Relaxed structures from a DFT study of SiH3(NMe2) adsorbed on hydroxylated monoclinic ZrO2(001), with 7.5 bridging OH per nm²

They can include metastable forms and reference structures, such as a clean host or a free molecule. Learned potentials proposed many of the starting structures, and made any amorphous part.

A slab (C2H25NO72SiZr32), relaxed in r2SCAN+rVV10 with the first 36 atoms held:
133
Lattice="10.2553 0 0 0 10.4642 0 0 0 33" pbc="T T F"
H 3.344 1.965 5.001
H 8.471 1.965 5.001
H 3.344 7.197 5
H 8.47 7.197 5.002
O 3.894 1.322 5.456
O 9.021 1.323 5.457
O 3.893 6.554 5.456
O 9.021 6.554 5.457
H 0.603 0.282 5.557
H 5.73 0.278 5.562
H 0.602 5.511 5.561
H 5.73 5.51 5.561
O 4.349 3.903 5.783
O 9.478 3.904 5.783
O 4.349 9.136 5.783
O 9.477 9.136 5.783
O 1.222 0.825 6.076
O 6.349 0.824 6.078
O 1.222 6.057 6.077
O 6.349 6.056 6.077
Zr 3.026 5.014 6.702
Zr 8.153 5.014 6.702
Zr 3.026 10.246 6.702
Zr 8.154 10.246 6.702
Zr 5.121 2.435 6.93
Zr 10.249 2.435 6.93
Zr 5.122 7.667 6.93
Zr 10.249 7.667 6.93
O 1.74 3.493 7.247
O 6.868 3.492 7.246
O 1.74 8.725 7.247
O 6.868 8.724 7.247
O 3.649 1.244 8.036
O 8.777 1.244 8.037
O 3.649 6.476 8.036
O 8.777 6.476 8.037
O 4.072 3.924 8.339
O 4.069 9.153 8.337
O 9.194 9.156 8.339
O 9.191 3.924 8.352
O 0.866 1.637 8.834
O 5.995 1.632 8.833
O 0.86 6.869 8.846
O 5.996 6.86 8.834
Zr 2.497 2.802 9.24
Zr 7.617 2.802 9.247
Zr 2.497 8.03 9.239
Zr 7.622 8.032 9.24
Zr 4.762 0.221 9.669
Zr 9.888 0.231 9.67
Zr 4.764 5.455 9.676
Zr 9.884 5.459 9.684
O 1.307 4.281 9.994
O 6.439 4.277 10.015
O 1.31 9.514 9.987
O 6.431 9.497 10.003
O 3.195 1.338 10.623
O 8.316 1.344 10.626
O 3.195 6.568 10.625
O 8.314 6.579 10.642
O 3.661 3.881 10.922
O 3.656 9.112 10.926
O 8.789 9.125 10.924
O 8.778 3.891 10.963
O 0.41 0.944 11.546
O 5.552 0.947 11.53
O 0.403 6.167 11.565
O 5.554 6.184 11.553
Zr 2.087 4.984 11.88
Zr 7.224 5.001 11.903
Zr 2.083 10.218 11.871
Zr 7.226 10.235 11.882
Zr 4.355 2.406 12.298
Zr 9.461 2.408 12.331
Zr 4.334 7.641 12.31
Zr 9.483 7.677 12.305
O 0.858 3.566 12.69
O 5.997 3.583 12.7
O 0.878 8.793 12.68
O 5.98 8.824 12.726
O 2.776 1.276 13.208
O 7.903 1.271 13.22
O 2.775 6.508 13.212
O 7.905 6.541 13.266
O 3.212 3.941 13.499
O 3.211 9.188 13.518
O 8.333 9.212 13.513
O 8.341 3.969 13.609
O 5.118 1.68 14.257
O 10.239 1.711 14.289
O 5.105 6.97 14.288
O 10.232 6.998 14.292
Zr 1.736 2.753 14.583
Zr 1.746 8.005 14.638
Zr 6.825 8.034 14.567
Zr 6.723 2.91 14.678
Zr 3.812 0.206 14.848
Zr 8.895 0.278 14.874
Zr 3.849 5.394 14.856
Zr 9.03 5.486 14.851
O 0.49 4.335 15.366
O 5.483 4.289 15.426
O 0.472 9.642 15.419
O 5.6 9.605 15.468
O 2.523 1.334 15.785
O 7.674 1.503 15.82
O 7.5 6.497 15.848
O 2.549 6.584 15.787
H 1.083 10.183 15.948
H 1.029 4.769 16.048
H 6.217 10.088 16.041
O 2.858 3.911 16.12
O 8.02 9.144 16.059
O 2.932 9.158 16.118
O 8.022 4.155 16.334
H 3.428 3.24 16.509
H 3.467 8.473 16.53
H 8.579 3.479 16.737
H 8.445 8.608 16.738
H 9.51 6.017 16.827
H 5.883 4.988 16.897
H 5.488 7.349 17.285
Si 8.024 5.868 17.434
N 6.166 5.425 17.808
H 4.249 6.306 18.032
C 5.304 6.594 18.051
H 8.017 7.218 18.117
H 6.547 3.512 18.576
H 8.537 5.01 18.559
C 5.977 4.399 18.847
H 4.919 4.144 18.932
H 5.545 7.031 19.02
H 6.341 4.773 19.803

A slab (C2H25NO72SiZr32), relaxed in r2SCAN+rVV10 with the first 36 atoms held:
133
Lattice="10.2553 0 0 0 10.4642 0 0 0 33" pbc="T T F"
H 3.344 1.965 5.001
H 8.471 1.965 5.001
H 3.344 7.197 5
H 8.47 7.197 5.002
O 3.894 1.322 5.456
O 9.021 1.323 5.457
O 3.893 6.554 5.456
O 9.021 6.554 5.457
H 0.603 0.282 5.557
H 5.73 0.278 5.562
H 0.602 5.511 5.561
H 5.73 5.51 5.561
O 4.349 3.903 5.783
O 9.478 3.904 5.783
O 4.349 9.136 5.783
O 9.477 9.136 5.783
O 1.222 0.825 6.076
O 6.349 0.824 6.078
O 1.222 6.057 6.077
O 6.349 6.056 6.077
Zr 3.026 5.014 6.702
Zr 8.153 5.014 6.702
Zr 3.026 10.246 6.702
Zr 8.154 10.246 6.702
Zr 5.121 2.435 6.93
Zr 10.249 2.435 6.93
Zr 5.122 7.667 6.93
Zr 10.249 7.667 6.93
O 1.74 3.493 7.247
O 6.868 3.492 7.246
O 1.74 8.725 7.247
O 6.868 8.724 7.247
O 3.649 1.244 8.036
O 8.777 1.244 8.037
O 3.649 6.476 8.036
O 8.777 6.476 8.037
O 4.069 3.924 8.334
O 9.195 3.923 8.338
O 4.073 9.156 8.337
O 9.194 9.158 8.344
O 0.858 1.64 8.847
O 5.992 1.637 8.845
O 0.861 6.872 8.845
O 5.988 6.872 8.839
Zr 2.497 2.798 9.234
Zr 7.628 2.798 9.242
Zr 2.498 8.034 9.238
Zr 7.617 8.038 9.244
Zr 4.773 0.217 9.679
Zr 9.884 0.224 9.682
Zr 4.754 5.456 9.669
Zr 9.885 5.456 9.671
O 1.309 4.281 9.987
O 6.439 4.28 9.985
O 1.313 9.52 9.984
O 6.447 9.517 10.011
O 3.193 1.335 10.625
O 3.187 6.568 10.625
O 8.313 6.572 10.621
O 8.307 1.335 10.655
O 3.653 3.879 10.911
O 8.785 3.869 10.922
O 3.663 9.109 10.916
O 8.788 9.121 10.936
O 5.541 6.167 11.543
O 0.397 0.919 11.571
O 5.536 0.927 11.574
O 0.391 6.152 11.565
Zr 2.074 4.98 11.87
Zr 7.229 5 11.851
Zr 2.094 10.22 11.87
Zr 7.24 10.24 11.92
Zr 4.324 2.411 12.291
Zr 9.462 2.4 12.339
Zr 4.349 7.646 12.302
Zr 9.481 7.673 12.312
O 0.86 3.541 12.685
O 5.988 3.572 12.676
O 0.899 8.769 12.663
O 6.02 8.783 12.684
O 2.753 1.286 13.212
O 2.763 6.518 13.209
O 7.902 6.527 13.206
O 7.877 1.31 13.304
O 3.199 3.968 13.488
O 8.331 3.981 13.495
O 3.226 9.202 13.497
O 8.377 9.229 13.545
O 10.203 1.749 14.344
O 5.053 1.776 14.282
O 5.079 6.964 14.283
O 10.203 7.005 14.31
Zr 1.724 2.773 14.618
Zr 6.769 2.842 14.559
Zr 1.736 7.995 14.59
Zr 6.853 7.989 14.57
Zr 3.788 5.443 14.841
Zr 8.957 5.446 14.819
Zr 3.808 0.212 14.851
Zr 8.985 0.221 15.013
O 0.556 4.477 15.363
O 5.634 4.492 15.393
O 0.529 9.602 15.38
O 5.576 9.563 15.4
H 6.278 5.169 15.703
O 2.51 1.324 15.772
O 7.388 1.277 15.814
O 2.469 6.548 15.786
O 7.583 6.488 15.768
H 1.163 5.062 15.857
O 8.109 3.833 15.989
H 1.101 10.077 16.005
O 2.982 3.88 16.073
O 2.921 9.13 16.089
O 7.994 9.052 16.069
H 6.127 9.979 16.078
H 3.54 3.252 16.542
H 3.474 8.491 16.546
H 8.461 8.416 16.614
H 9.994 2.706 16.854
H 7.838 3.957 16.906
N 9.254 0.776 17.323
H 0.97 1.56 17.442
H 5.971 2.077 17.39
Si 7.379 1.401 17.537
C 10.19 1.891 17.551
H 0.349 9.819 18.146
H 6.915 0.162 18.223
H 8.881 9.393 18.292
C 9.595 10.214 18.311
H 7.866 2.47 18.482
H 10.071 2.293 18.566
H 9.571 0.172 19.325

A slab (C2H25NO72SiZr32), relaxed in r2SCAN+rVV10 with the first 36 atoms held:
133
Lattice="10.2553 0 0 0 10.4642 0 0 0 33" pbc="T T F"
H 3.344 1.965 5.001
H 8.471 1.965 5.001
H 3.344 7.197 5
H 8.47 7.197 5.002
O 3.894 1.322 5.456
O 9.021 1.323 5.457
O 3.893 6.554 5.456
O 9.021 6.554 5.457
H 0.603 0.282 5.557
H 5.73 0.278 5.562
H 0.602 5.511 5.561
H 5.73 5.51 5.561
O 4.349 3.903 5.783
O 9.478 3.904 5.783
O 4.349 9.136 5.783
O 9.477 9.136 5.783
O 1.222 0.825 6.076
O 6.349 0.824 6.078
O 1.222 6.057 6.077
O 6.349 6.056 6.077
Zr 3.026 5.014 6.702
Zr 8.153 5.014 6.702
Zr 3.026 10.246 6.702
Zr 8.154 10.246 6.702
Zr 5.121 2.435 6.93
Zr 10.249 2.435 6.93
Zr 5.122 7.667 6.93
Zr 10.249 7.667 6.93
O 1.74 3.493 7.247
O 6.868 3.492 7.246
O 1.74 8.725 7.247
O 6.868 8.724 7.247
O 3.649 1.244 8.036
O 8.777 1.244 8.037
O 3.649 6.476 8.036
O 8.777 6.476 8.037
O 4.067 3.926 8.342
O 9.201 3.925 8.335
O 4.069 9.157 8.337
O 9.198 9.157 8.335
O 0.858 1.642 8.845
O 0.862 6.872 8.849
O 5.985 1.646 8.853
O 5.982 6.88 8.852
Zr 2.492 2.804 9.243
Zr 7.627 2.801 9.237
Zr 2.5 8.031 9.241
Zr 7.625 8.031 9.236
Zr 4.756 0.223 9.675
Zr 9.884 0.222 9.672
Zr 9.898 5.45 9.679
Zr 4.756 5.456 9.678
O 1.323 4.288 10.004
O 6.45 4.3 9.972
O 1.314 9.516 9.986
O 6.442 9.521 9.985
O 3.184 1.341 10.626
O 8.313 1.334 10.626
O 3.182 6.567 10.644
O 8.32 6.567 10.625
O 3.663 3.885 10.933
O 8.795 3.872 10.911
O 3.659 9.101 10.918
O 8.783 9.109 10.912
O 0.403 0.921 11.559
O 5.507 0.903 11.582
O 0.4 6.148 11.585
O 5.519 6.139 11.578
Zr 2.11 5.002 11.909
Zr 7.221 4.987 11.863
Zr 2.098 10.225 11.863
Zr 7.21 10.22 11.87
Zr 4.346 2.44 12.312
Zr 9.482 2.418 12.301
Zr 4.339 7.641 12.325
Zr 9.459 7.65 12.3
O 6.047 3.5 12.628
O 0.906 3.528 12.674
O 0.869 8.79 12.676
O 6.008 8.758 12.673
O 2.768 1.3 13.217
O 7.904 1.287 13.214
O 7.877 6.521 13.211
O 2.764 6.545 13.267
O 3.239 4.015 13.545
O 8.356 3.973 13.482
O 3.215 9.216 13.487
O 8.333 9.209 13.492
O 5.065 1.795 14.329
O 10.208 1.752 14.327
O 10.16 7.023 14.31
O 5.05 7.021 14.369
Zr 1.726 2.78 14.597
Zr 6.86 2.766 14.578
Zr 1.686 8.014 14.577
Zr 6.84 8.01 14.605
Zr 3.821 0.218 14.818
Zr 8.929 0.207 14.85
Zr 8.932 5.439 14.833
Zr 3.801 5.49 15.006
O 5.684 4.436 15.284
O 0.504 4.429 15.367
O 0.5 9.673 15.444
O 5.686 9.723 15.353
H 1.12 5.106 15.738
H 1.147 10.345 15.749
O 2.465 1.272 15.781
O 7.584 1.297 15.779
H 6.284 5.048 15.751
O 2.228 6.474 15.789
O 7.595 6.527 15.772
H 6.302 10.341 15.796
O 3.01 9.056 15.972
O 2.948 3.821 16.093
O 8.087 3.875 16.067
O 8.094 9.098 16.075
H 3.487 3.123 16.474
H 8.649 3.225 16.498
H 8.67 8.449 16.488
H 2.749 9.077 16.897
H 4.747 8.012 17.037
H 6.161 7.005 17.423
N 4.314 5.979 17.467
C 5.12 7.212 17.674
H 5.963 4.676 17.765
H 1.676 5.235 17.993
H 2.215 7.661 18.081
H 4.386 3.982 18.186
C 4.99 4.888 18.21
Si 2.701 6.269 18.215
H 5.085 7.536 18.723
H 5.143 5.168 19.258
H 3.053 6.18 19.669

A slab (C2H25NO72SiZr32), relaxed in r2SCAN+rVV10 with the first 36 atoms held:
133
Lattice="10.2553 0 0 0 10.4642 0 0 0 33" pbc="T T F"
H 3.344 1.965 5.001
H 8.471 1.965 5.001
H 3.344 7.197 5
H 8.47 7.197 5.002
O 3.894 1.322 5.456
O 9.021 1.323 5.457
O 3.893 6.554 5.456
O 9.021 6.554 5.457
H 0.603 0.282 5.557
H 5.73 0.278 5.562
H 0.602 5.511 5.561
H 5.73 5.51 5.561
O 4.349 3.903 5.783
O 9.478 3.904 5.783
O 4.349 9.136 5.783
O 9.477 9.136 5.783
O 1.222 0.825 6.076
O 6.349 0.824 6.078
O 1.222 6.057 6.077
O 6.349 6.056 6.077
Zr 3.026 5.014 6.702
Zr 8.153 5.014 6.702
Zr 3.026 10.246 6.702
Zr 8.154 10.246 6.702
Zr 5.121 2.435 6.93
Zr 10.249 2.435 6.93
Zr 5.122 7.667 6.93
Zr 10.249 7.667 6.93
O 1.74 3.493 7.247
O 6.868 3.492 7.246
O 1.74 8.725 7.247
O 6.868 8.724 7.247
O 3.649 1.244 8.036
O 8.777 1.244 8.037
O 3.649 6.476 8.036
O 8.777 6.476 8.037
O 4.071 3.925 8.338
O 9.195 3.925 8.341
O 4.069 9.157 8.338
O 9.197 9.157 8.335
O 0.86 1.641 8.846
O 5.988 1.639 8.845
O 0.859 6.874 8.848
O 5.989 6.869 8.845
Zr 2.497 2.801 9.24
Zr 7.622 2.801 9.242
Zr 2.497 8.031 9.24
Zr 7.625 8.032 9.239
Zr 4.755 0.224 9.675
Zr 9.886 0.223 9.674
Zr 4.761 5.455 9.678
Zr 9.886 5.455 9.677
O 1.316 4.287 9.988
O 6.44 4.282 10.001
O 1.314 9.517 9.99
O 6.436 9.512 9.993
O 3.185 1.337 10.627
O 8.313 1.337 10.628
O 3.188 6.568 10.629
O 8.313 6.568 10.631
O 3.663 3.877 10.921
O 8.786 3.879 10.929
O 3.658 9.11 10.923
O 8.787 9.108 10.91
O 0.395 0.92 11.57
O 5.528 0.931 11.565
O 0.398 6.152 11.57
O 5.531 6.16 11.572
Zr 2.092 4.991 11.874
Zr 7.224 4.995 11.886
Zr 2.09 10.224 11.874
Zr 7.219 10.227 11.869
Zr 4.353 2.427 12.312
Zr 9.473 2.423 12.315
Zr 4.343 7.654 12.316
Zr 9.473 7.656 12.308
O 0.89 3.535 12.667
O 6.014 3.552 12.694
O 0.88 8.777 12.678
O 5.993 8.796 12.692
O 2.778 1.294 13.22
O 7.888 1.301 13.225
O 2.757 6.527 13.225
O 7.897 6.535 13.232
O 3.218 3.981 13.499
O 8.351 3.994 13.525
O 3.208 9.212 13.508
O 8.338 9.221 13.472
O 5.081 1.766 14.344
O 10.203 1.768 14.323
O 5.058 7.005 14.329
O 10.192 7.01 14.337
Zr 1.722 2.772 14.595
Zr 6.85 2.788 14.626
Zr 1.711 8.015 14.615
Zr 6.845 8.016 14.603
Zr 8.934 0.207 14.841
Zr 3.806 0.214 14.858
Zr 3.798 5.452 14.857
Zr 8.925 5.472 14.89
O 0.522 4.413 15.37
O 5.635 4.438 15.422
O 0.538 9.7 15.389
O 5.622 9.658 15.446
O 2.454 1.299 15.785
O 7.615 1.323 15.796
H 6.259 5.079 15.826
O 2.461 6.549 15.794
O 7.49 6.506 15.782
H 1.162 10.327 15.809
H 1.123 4.982 15.885
H 6.268 10.253 15.873
O 8.114 9.092 15.988
O 2.955 3.882 16.079
O 8.102 3.893 16.113
O 2.961 9.118 16.096
H 3.512 3.235 16.519
H 8.677 3.212 16.474
H 3.546 8.456 16.475
H 8.435 8.629 16.805
H 9.893 6.106 17.11
H 0.69 8.57 18.02
H 9.915 9.983 18.233
Si 9.167 6.425 18.373
N 8.914 8.143 18.409
H 7.874 5.728 18.479
C 10.107 8.968 18.595
H 7.534 9.682 18.752
H 6.881 8.049 18.93
C 7.753 8.675 19.12
H 10.083 5.986 19.464
H 0.146 9.032 19.651
H 7.918 8.733 20.204

A slab (C2H25NO72SiZr32), relaxed in r2SCAN+rVV10 with the first 36 atoms held:
133
Lattice="10.2553 0 0 0 10.4642 0 0 0 33" pbc="T T F"
H 3.344 1.965 5.001
H 8.471 1.965 5.001
H 3.344 7.197 5
H 8.47 7.197 5.002
O 3.894 1.322 5.456
O 9.021 1.323 5.457
O 3.893 6.554 5.456
O 9.021 6.554 5.457
H 0.603 0.282 5.557
H 5.73 0.278 5.562
H 0.602 5.511 5.561
H 5.73 5.51 5.561
O 4.349 3.903 5.783
O 9.478 3.904 5.783
O 4.349 9.136 5.783
O 9.477 9.136 5.783
O 1.222 0.825 6.076
O 6.349 0.824 6.078
O 1.222 6.057 6.077
O 6.349 6.056 6.077
Zr 3.026 5.014 6.702
Zr 8.153 5.014 6.702
Zr 3.026 10.246 6.702
Zr 8.154 10.246 6.702
Zr 5.121 2.435 6.93
Zr 10.249 2.435 6.93
Zr 5.122 7.667 6.93
Zr 10.249 7.667 6.93
O 1.74 3.493 7.247
O 6.868 3.492 7.246
O 1.74 8.725 7.247
O 6.868 8.724 7.247
O 3.649 1.244 8.036
O 8.777 1.244 8.037
O 3.649 6.476 8.036
O 8.777 6.476 8.037
O 4.069 3.924 8.334
O 9.195 3.923 8.338
O 4.073 9.156 8.337
O 9.194 9.158 8.344
O 0.858 1.639 8.847
O 5.992 1.637 8.846
O 0.861 6.872 8.845
O 5.988 6.872 8.839
Zr 2.497 2.798 9.234
Zr 7.628 2.798 9.242
Zr 2.498 8.034 9.238
Zr 7.617 8.039 9.244
Zr 4.772 0.217 9.679
Zr 9.884 0.224 9.682
Zr 4.755 5.457 9.669
Zr 9.885 5.456 9.672
O 1.309 4.281 9.987
O 6.439 4.28 9.986
O 1.312 9.519 9.985
O 6.447 9.517 10.011
O 3.193 1.335 10.625
O 3.187 6.568 10.625
O 8.313 6.572 10.622
O 8.307 1.335 10.654
O 3.653 3.879 10.911
O 8.785 3.869 10.923
O 3.663 9.109 10.916
O 8.788 9.121 10.936
O 5.54 6.167 11.544
O 0.397 0.919 11.571
O 5.535 0.927 11.574
O 0.391 6.153 11.566
Zr 2.074 4.98 11.87
Zr 7.229 4.999 11.852
Zr 2.093 10.22 11.87
Zr 7.24 10.241 11.92
Zr 4.325 2.412 12.291
Zr 9.462 2.4 12.339
Zr 4.349 7.647 12.302
Zr 9.48 7.673 12.312
O 0.861 3.541 12.685
O 5.989 3.571 12.676
O 0.898 8.771 12.665
O 6.02 8.783 12.685
O 2.754 1.287 13.211
O 2.762 6.518 13.209
O 7.903 6.526 13.206
O 7.878 1.309 13.302
O 3.2 3.968 13.488
O 8.332 3.98 13.498
O 3.226 9.203 13.497
O 8.377 9.229 13.545
O 10.205 1.748 14.344
O 5.053 1.778 14.283
O 5.078 6.968 14.285
O 10.202 7.006 14.311
Zr 1.726 2.773 14.617
Zr 6.767 2.843 14.563
Zr 1.735 7.996 14.591
Zr 6.853 7.99 14.571
Zr 3.787 5.445 14.84
Zr 8.957 5.446 14.819
Zr 3.81 0.212 14.85
Zr 8.986 0.221 15.011
O 0.557 4.477 15.363
O 5.636 4.499 15.388
O 0.53 9.601 15.386
O 5.579 9.566 15.402
H 6.279 5.178 15.694
O 2.513 1.325 15.772
O 7.391 1.276 15.808
O 2.467 6.548 15.787
O 7.582 6.487 15.768
H 1.163 5.062 15.857
O 8.108 3.835 15.997
H 1.103 10.077 16.01
O 2.982 3.881 16.072
O 2.924 9.13 16.088
O 7.996 9.052 16.069
H 6.134 9.985 16.075
H 3.542 3.254 16.542
H 3.478 8.491 16.544
H 8.466 8.415 16.611
H 10.007 2.708 16.853
H 7.813 3.986 16.902
N 9.251 0.785 17.323
H 0.974 1.551 17.439
H 6.002 2.144 17.37
Si 7.388 1.426 17.531
C 10.198 1.892 17.549
H 6.888 0.194 18.205
H 0.33 9.826 18.166
H 8.857 9.409 18.296
C 9.576 10.225 18.32
H 7.882 2.469 18.502
H 10.082 2.296 18.564
H 9.544 0.189 19.331

A slab (C2H25NO72SiZr32), relaxed in r2SCAN+rVV10 with the first 36 atoms held:
133
Lattice="10.2553 0 0 0 10.4642 0 0 0 33" pbc="T T F"
H 3.344 1.965 5.001
H 8.471 1.965 5.001
H 3.344 7.197 5
H 8.47 7.197 5.002
O 3.894 1.322 5.456
O 9.021 1.323 5.457
O 3.893 6.554 5.456
O 9.021 6.554 5.457
H 0.603 0.282 5.557
H 5.73 0.278 5.562
H 0.602 5.511 5.561
H 5.73 5.51 5.561
O 4.349 3.903 5.783
O 9.478 3.904 5.783
O 4.349 9.136 5.783
O 9.477 9.136 5.783
O 1.222 0.825 6.076
O 6.349 0.824 6.078
O 1.222 6.057 6.077
O 6.349 6.056 6.077
Zr 3.026 5.014 6.702
Zr 8.153 5.014 6.702
Zr 3.026 10.246 6.702
Zr 8.154 10.246 6.702
Zr 5.121 2.435 6.93
Zr 10.249 2.435 6.93
Zr 5.122 7.667 6.93
Zr 10.249 7.667 6.93
O 1.74 3.493 7.247
O 6.868 3.492 7.246
O 1.74 8.725 7.247
O 6.868 8.724 7.247
O 3.649 1.244 8.036
O 8.777 1.244 8.037
O 3.649 6.476 8.036
O 8.777 6.476 8.037
O 4.068 3.927 8.34
O 9.201 3.926 8.336
O 4.069 9.155 8.332
O 9.197 9.156 8.336
O 0.861 1.637 8.842
O 5.987 1.646 8.847
O 0.863 6.868 8.845
O 5.981 6.879 8.855
Zr 2.493 2.805 9.24
Zr 7.625 2.804 9.238
Zr 2.5 8.03 9.239
Zr 7.626 8.029 9.238
Zr 4.762 0.22 9.668
Zr 9.88 0.224 9.671
Zr 4.755 5.455 9.683
Zr 9.894 5.453 9.68
O 1.317 4.286 10.005
O 6.448 4.302 9.976
O 1.305 9.506 9.991
O 6.447 9.518 9.981
O 3.185 1.335 10.62
O 8.313 1.336 10.624
O 8.317 6.567 10.633
O 3.177 6.569 10.655
O 3.659 3.881 10.921
O 8.793 3.877 10.913
O 3.661 9.102 10.902
O 8.786 9.105 10.921
O 0.403 0.929 11.552
O 5.517 0.903 11.562
O 5.512 6.14 11.59
O 0.407 6.162 11.579
Zr 2.098 10.237 11.848
Zr 2.105 4.997 11.901
Zr 7.22 4.987 11.873
Zr 7.213 10.217 11.87
Zr 4.352 2.424 12.304
Zr 9.48 2.423 12.303
Zr 9.455 7.643 12.314
Zr 4.339 7.657 12.326
O 6.042 3.501 12.626
O 0.902 3.541 12.676
O 0.853 8.807 12.703
O 5.999 8.774 12.676
O 2.766 1.305 13.208
O 7.903 1.284 13.209
O 7.879 6.522 13.228
O 2.746 6.538 13.309
O 3.197 9.237 13.445
O 3.256 3.987 13.513
O 8.355 3.975 13.487
O 8.327 9.202 13.505
O 5.079 1.761 14.303
O 10.2 1.757 14.308
O 5.05 7.041 14.346
O 10.194 6.99 14.324
Zr 6.862 2.75 14.574
Zr 1.729 2.755 14.592
Zr 6.838 8.026 14.635
Zr 1.678 8.069 14.563
Zr 3.803 0.211 14.834
Zr 8.935 0.209 14.85
Zr 3.873 5.448 14.906
Zr 8.908 5.443 14.86
O 5.73 4.462 15.235
O 0.469 4.389 15.404
O 0.51 9.68 15.423
O 5.664 9.706 15.405
O 2.391 1.228 15.756
O 7.592 1.297 15.777
H 1.093 5.049 15.763
O 7.596 6.564 15.798
H 1.159 10.323 15.792
H 6.287 10.326 15.835
H 6.266 4.981 15.861
O 2.263 6.47 15.899
O 3.013 9.034 15.919
O 3.005 3.806 15.976
O 8.063 3.873 16.07
O 8.103 9.123 16.089
H 8.614 3.242 16.542
H 8.649 8.474 16.54
H 4.21 5.888 16.843
H 3.384 8.623 16.762
H 2.93 3.743 16.934
Si 2.76 6.486 17.547
H 5.653 7.037 17.594
H 1.455 7.078 18.037
H 5.66 8.724 18.126
H 2.688 5.155 18.247
N 3.768 7.796 18.168
C 5.221 7.737 18.307
H 2.131 8.826 19
H 3.654 9.735 18.979
C 3.208 8.745 19.131
H 5.509 7.42 19.317
H 3.415 8.439 20.163
